First-principles data

the gas-phase reaction Ru(C2H5)Cp(CO)2 + Si(OH)(CH3)(OSiH3)2 → Ru(OSi(CH3)(OSiH3)2)Cp(CO)2 + C2H6, second reactant: a molecular model of a silanol beside a methyl; surface modeled: a low-k organosilicate; r²SCAN-D4//ωB97X-D3(BJ) (remark: not checked against measurements); 298 K activation enthalpy for the singlet channel measured from the separated-reactant asymptote: 203.6 kJ mol⁻¹
Sc substituting for one Si atom at a depth of 2.5 Å in Ni/Si-terminated NiSi(111), axis convention b < a < c; r²SCAN+rVV10 on rescaled rev-vdW-DF2 geometries (remark: the same calculation in rev-vdW-DF2 missed its lab check on pure metals); substitutional energy of Sc at the Si site (μ_Sc and μ_Si from the pure solids): -0.14 eV; E_seg (vs. equivalent site 4.9 Å deep, negative when this site is preferred): -0.23 eV
cubic GaAs, Re_Ga, defect conc. 1E20/cm³, charge 0; r²SCAN + T-matrix and Boltzmann transport (remark: this method missed its lab check); lattice thermal conductivity κL at 300 K in the mass-only approximation for defect scattering: 26.6 W/m-K; κ_lat at 300 K with the defect modeled as a pure force-constant perturbation: 36.5 W/m-K
RhCl(CO)₂* → RhCl(CO)* + CO* on Rh(111) precovered with 6.0 Cl atoms/nm², supercell area of 1.01 nm²; rev-vdW-DF2 (remark: this method missed its lab check on clean surfaces' barriers; any barrier to entering the layer is left out); apparent activation energy relative to the gas-phase reactant: -1.82 eV